DFT results

Q: What does DD-PBE0 give for the O-site N dopant in low-density a-InGaZnO4 (5.53 g/cc) (parent site O, CN = 4: Ga 1.87 Å, In 2.11 Å, In 2.24 Å, In 2.42 Å, Fermi level: CBM, references: ½N2, ½O2) (remark: a learned potential made the glass; not checked against measurements, and a related check on crystals missed; one site in one model)?
A: The E_f (q = -1) is 3.41 eV.

Q: What does optB88-vdW//rev-vdW-DF2 give for CC(O)O on Ir(211) (remark: the same calculation in rev-vdW-DF2 missed its lab check)?
A: The energy of formation from CH4(g), H2O(g) and H2(g) is 2.65 eV.

Task: estimate the optB88-vdW//rev-vdW-DF2 result for CCHCHCC adsorbed on Mo(110) (remark: the same calculation in rev-vdW-DF2 missed its lab check).
Answer: formation energy with CH4(g) and H2(g) as reference states 4.04 eV

Q: What does optB88-vdW//rev-vdW-DF2 give for CH2CHCH2 on Ru(0001) (remark: the same calculation in rev-vdW-DF2 missed its lab check)?
A: The formation energy with CH4(g) and H2(g) as reference states is 1.79 eV.

Task: estimate the optB88-vdW//rev-vdW-DF2 result for Pt(CH2CHCH2) adsorbed on Pt(111) (remark: the same calculation in rev-vdW-DF2 missed its lab check).
Answer: formation energy w.r.t. Pt(s) + CH4(g) + H2(g) 2.40 eV

Q: What does rev-vdW-DF2 give for H adatom on Rh(111) precovered with 4.0 NH per nm² (slab area 1.01 × 10⁻¹⁴ cm² per cell) (remark: this method missed its lab check on clean surfaces)?
A: The ΔE_form, H2(g) reference is -0.45 eV and the adsorption energy relative to that on the clean surface (positive = destabilized) is 0.07 eV.

Q: What does r²SCAN give for an O-O dimer formed by self-trapped holes (peroxide, defect charge +2) in an amorphous oxide with cation ratio In:Ga:Zn = 3:1:2 (arithmetic mean over sites at the VB maximum, EC − EF = 0, reference: pristine film) (remark: a learned potential made the glass; not checked against measurements, and a related check on crystals missed)?
A: The E_f (q = +2) is 2.24 eV.

Q: What does HSE06 (relaxed in HSE06) give for interstitial oxygen in amorphous indium gallium zinc oxide (In:Ga:Zn = 3:2:1) (EF = Ec, μ = ½E(O2), O_a–O_b peroxo species when q = 0, r(O_a–In) = 2.12, 2.18 Å, r(O_b–In) = 2.19, 2.25 Å) (remark: a learned potential made the glass; not checked against measurements, and a related check on crystals missed; one site in one model; includes a lasting rearrangement of the glass)?
A: The E_f (q = -1) is 0.38 eV.

Q: What does optB88-vdW//rev-vdW-DF2 give for adsorbed SiClF on Co/Si-terminated CoSi2(110) (remark: the same calculation in rev-vdW-DF2 missed its lab check)?
A: The formation energy relative to HF(g), SiH4(g), HCl(g) and H2(g) is -2.73 eV.

Task: estimate the optB88-vdW//rev-vdW-DF2 result for SiN on the Ru/Si-terminated CsCl-type RuSi(110) surface (remark: the same calculation in rev-vdW-DF2 missed its lab check).
Answer: energy of formation from NH3(g), SiH4(g) and H2(g) 0.02 eV

Task: estimate the RPBE//rev-vdW-DF2 result for SiCl3 on Si-terminated tetragonal MoSi2(112) (remark: the same calculation in rev-vdW-DF2 missed its lab check; some starts fell apart, so it may be short-lived).
Answer: energy of formation from HCl(g), SiH4(g) and H2(g) -2.63 eV

Task: estimate the optB88-vdW//rev-vdW-DF2 result for Al(iPr2AMD)(C2H5) adsorbed on NiAl(110) with mixed Al–Ni termination (iPr-amd: N,N'-diisopropylacetamidinate) (remark: the same calculation in rev-vdW-DF2 missed its lab check).
Answer: energy of formation from Al(s), CH4(g), NH3(g) and H2(g) 5.00 eV

Q: What does RPBE//rev-vdW-DF2 give for CH3C(CH2)NH(ads) on NiSi2(111) with Si termination (remark: the same calculation in rev-vdW-DF2 missed its lab check)?
A: The energy of formation from CH4(g), NH3(g) and H2(g) is 3.26 eV.

Q: What does HSE give for interstitial H near the interface of SiO2 on Si(110) (1.5 Å into the Si from interface 1, bonded to 2 Si at charge +1, bonded to 1 Si at charge -1, Fermi level at the VBM of Si, against H2 molecules) (remark: one site in one model; not checked against measurements)?
A: The E_f (q = +1) is 0.35 eV and the E_f (q = 0) is 1.65 eV.

Task: estimate the HSE result for a single water molecule introduced into a-In2O3 (remaining whole or reacting to form two -OH groups) (at a site beside a void where it rests at charge 0 as two hydroxyls, with O bonded to In at 2.18 Å, In at 2.22 Å, In at 2.27 Å, and O bonded to In at 2.19 Å, In at 2.20 Å, In at 2.35 Å, Fermi level at the conduction band minimum, against water vapour) (remark: a learned potential made the glass; not checked against measurements, and a related check on crystals missed; without dispersion; one site in one model).
Answer: E_f (q = 0) -0.68 eV

Task: estimate the HSE result for an O vacancy near the interface of amorphous Al2O3 on amorphous InGaZn4O7 (3.0 Å into the amorphous Al2O3 from interface 1, at a site bonded to 3 Al, Fermi level at the VBM of amorphous InGaZn4O7, against O2 molecules) (remark: one site in one model; the defect moves or rebonds away from this site; not converged with the cell's size; a lower structure may be missing; not checked against measurements).
Answer: E_f (q = +2) -0.76 eV